Relaxed structures from a DFT study of the aqueous equilibrium [Co(H2O)6]²⁺ + C9H6NO⁻ ⇌ [Co(C9H6NO)(H2O)4]⁺ + 2 H2O; ligand, in any protonation state: 8-hydroxyquinolinate

They can include metastable forms and fragments. Learned potentials proposed many of the starting structures.

A dissolved species (9 C, 1 Co, 14 H, 1 N and 5 O atoms, charge +1, quartet), relaxed in B3LYP-D4 in a continuum of water:
30
pbc="F F F"
Co -1.618 0.541 0.23
O -0.113 1.204 1.418
C 1.052 0.661 1.135
C 2.232 0.924 1.838
C 3.451 0.307 1.475
C 3.539 -0.58 0.415
C 2.37 -0.882 -0.332
C 2.339 -1.774 -1.438
C 1.154 -2.007 -2.104
C -0.021 -1.351 -1.671
N -0.022 -0.515 -0.646
C 1.136 -0.264 0.03
H 2.199 1.621 2.679
H 4.348 0.544 2.054
H 4.486 -1.05 0.143
H 3.263 -2.269 -1.749
H 1.105 -2.688 -2.956
H -0.976 -1.52 -2.176
O -2.053 -1.235 1.392
O -1.402 2.191 -1.157
O -3.269 -0.101 -1.002
O -3.106 1.633 1.343
H -1.29 -1.578 1.884
H -2.756 -1.126 2.053
H -2.028 2.922 -1.031
H -0.522 2.6 -1.14
H -3.501 0.521 -1.711
H -3.133 -0.953 -1.446
H -3.985 1.665 0.932
H -2.879 2.557 1.538

A dissolved species (9 C, 1 Co, 12 H, 1 N and 4 O atoms, charge +1, quartet), relaxed in B3LYP-D4 in a continuum of water:
27
pbc="F F F"
Co -0.059 -1.839 -0.098
O 0.376 -0.769 -1.707
C 0.377 0.532 -1.454
C 0.662 1.508 -2.408
C 0.645 2.883 -2.072
C 0.346 3.321 -0.794
C 0.048 2.366 0.213
C -0.272 2.697 1.556
C -0.549 1.698 2.469
C -0.509 0.351 2.049
N -0.213 0.013 0.802
C 0.064 0.98 -0.121
H 0.903 1.196 -3.427
H 0.876 3.613 -2.853
H 0.335 4.384 -0.545
H -0.297 3.748 1.854
H -0.798 1.928 3.506
H -0.723 -0.463 2.747
O 1.335 -2.714 1.151
O -1.925 -2.628 0.293
O 0.175 -3.608 -1.365
H 1.446 -3.678 1.171
H 1.357 -2.414 2.075
H -2.665 -2.008 0.403
H -2.247 -3.34 -0.285
H 0.648 -4.365 -0.982
H 0.662 -3.393 -2.177

A dissolved species (9 C, 1 Co, 14 H, 1 N and 5 O atoms, charge +1, quartet), relaxed in B3LYP-D4 in a continuum of water:
30
pbc="F F F"
Co 0.895 -0.465 -1.379
O 1.757 0.452 0.215
C 0.899 0.746 1.169
C 1.252 1.317 2.395
C 0.274 1.614 3.372
C -1.071 1.358 3.166
C -1.484 0.778 1.938
C -2.834 0.473 1.614
C -3.141 -0.092 0.393
C -2.099 -0.364 -0.522
N -0.834 -0.089 -0.248
C -0.502 0.474 0.949
H 2.306 1.534 2.59
H 0.599 2.06 4.316
H -1.818 1.593 3.927
H -3.619 0.691 2.343
H -4.17 -0.336 0.122
H -2.31 -0.817 -1.494
O -0.04 -1.362 -3.082
O 0.765 1.398 -2.473
O 2.786 -0.819 -2.364
O 0.932 -2.454 -0.487
H 0.528 -1.507 -3.856
H -0.475 -2.214 -2.916
H 1.421 1.5 -3.182
H 0.879 2.177 -1.905
H 3.55 -0.503 -1.856
H 2.988 -1.743 -2.581
H 1.751 -2.953 -0.642
H 0.817 -2.447 0.477

A dissolved species (9 C, 1 Co, 12 H, 1 N and 4 O atoms, charge +1, quartet), relaxed in B3LYP-D4 in a continuum of water:
27
pbc="F F F"
Co -1.409 0.962 0.647
O -1.479 0.285 -1.212
C -0.377 -0.372 -1.544
C -0.163 -0.947 -2.796
C 1.038 -1.637 -3.086
C 2.048 -1.774 -2.151
C 1.879 -1.206 -0.861
C 2.844 -1.283 0.177
C 2.592 -0.699 1.403
C 1.367 -0.028 1.607
N 0.447 0.059 0.657
C 0.671 -0.509 -0.564
H -0.941 -0.856 -3.557
H 1.162 -2.071 -4.082
H 2.972 -2.308 -2.384
H 3.784 -1.809 -0.008
H 3.319 -0.746 2.216
H 1.137 0.445 2.566
O -2.311 -0.017 2.225
O -3.372 1.846 0.257
O -0.885 2.895 1.152
H -3.84 1.375 -0.451
H -0.113 3.022 1.728
H -1.736 -0.383 2.917
H -3.995 1.865 1.002
H -1.568 3.512 1.463
H -3.073 0.379 2.679

A dissolved species with 12 outer waters (9 C, 1 Co, 38 H, 1 N and 17 O atoms, charge +1, quartet), relaxed in B3LYP-D4 in a continuum of water:
66
pbc="F F F"
Co -0.822 -0.516 -0.374
O 0.67 0.392 0.743
C 1.881 -0.093 0.489
C 3.046 0.389 1.083
C 4.305 -0.174 0.768
C 4.433 -1.219 -0.128
C 3.271 -1.747 -0.751
C 3.285 -2.825 -1.676
C 2.103 -3.277 -2.225
C 0.89 -2.648 -1.861
N 0.847 -1.639 -1.007
C 1.999 -1.181 -0.441
H 2.975 1.212 1.796
H 5.196 0.235 1.253
H 5.408 -1.65 -0.364
H 4.239 -3.288 -1.94
H 2.085 -4.105 -2.934
H -0.06 -2.981 -2.283
O -1.21 -2.068 1.108
O -0.535 0.816 -2.018
O -2.351 -1.461 -1.637
O -2.386 0.696 0.506
H -0.385 -2.329 1.593
H -1.798 -1.706 1.81
H -1.199 1.551 -2.098
H 0.375 1.209 -2.102
H -2.023 -1.459 -2.569
H -2.477 -2.407 -1.374
H -3.188 0.654 -0.066
H -2.178 1.665 0.564
O 0.913 2.669 4.003
H 0.613 1.731 3.908
H 0.233 3.1 4.543
O -1.872 3.361 0.496
H -2.369 3.909 1.12
H -0.927 3.351 0.816
O 0.987 -2.513 2.651
H 0.816 -1.651 3.097
H 0.847 -3.185 3.335
O 0.659 3.001 1.254
H 0.776 3.037 2.233
H 0.658 2.022 1.051
O 2.618 3.664 -0.501
H 2.454 4.558 -0.836
H 1.929 3.517 0.197
O 0.198 0.078 3.38
H 0.345 0.235 2.409
H -0.766 -0.083 3.44
O -2.394 -3.936 -0.514
H -3.239 -4.253 -0.161
H -1.979 -3.424 0.22
O -4.23 0.495 -1.5
H -3.736 -0.342 -1.675
H -5.169 0.263 -1.459
O 1.962 1.761 -2.352
H 2.224 2.449 -1.687
H 2.567 1.02 -2.195
O -2.51 2.673 -2.138
H -3.23 2.024 -1.995
H -2.348 3.056 -1.248
O -2.541 -0.5 2.936
H -2.672 0.061 2.134
H -3.401 -0.562 3.377
O -1.18 -0.928 -4.05
H -1.776 -0.504 -4.685
H -0.855 -0.197 -3.474
